DFT results

the magnesium vanadium iodide MgVI4 in P2/m was studied in vdW-DF-cx (remark: doubtful), where its effective mass of electrons equals 1.11 m0.
intermetallic Ta2Ni5Pd5 in Pmmm (-2% uniaxial strain along [010]) was studied in optB88-vdW, where its calculated VBM–CBM gap equals 0.00 eV.
NaLi2Rh3S6 in R-3 (+0.8% uniaxial strain along [0001]) was studied in mTASK, where its directional harmonic mean hole mass ⟨1/m_h*⟩⁻¹ equals 1.235 m0.
Within r2SCAN, Hf3Rh2PtAl3 in P-62m is found to have a mean density of states in a window of roughly ±0.2 eV centred on E_F of 0.441 states/eV per atom.
intermetallic AuPb in P63/mmc was studied in optB88-vdW, where its mean atomic volume equals 27.3 Å^3/atom.
Within PBEsol, intermetallic MoAu3 in R-3m is found to have a ⟨v_F⟩ of 5.240 10⁵ m/s, a Voigt–Reuss–Hill shear modulus of 30.52 GPa, an isotropic Young's modulus in the Voigt–Reuss–Hill (VRH) scheme of 87.11 GPa, an elastic modulus C11 of 250.0 GPa, an elastic modulus C12 of 210.1 GPa and an elastic modulus C13 of 147.0 GPa.
intermetallic In2NiAu3Sn3 in P3m1 was studied in r2SCAN+rVV10, where its formation energy from the elements equals -0.07 eV per atom.
Within r2SCAN+D4, KO4Cl in P42/nmc (remark: doubtful: it includes the strain energy of another functional's geometry) is found to have a formation energy from the elements of -0.76 eV per atom. In experiments on KO4Cl (Pnma), the formation enthalpy is -430.1 kJ/mol (298 K).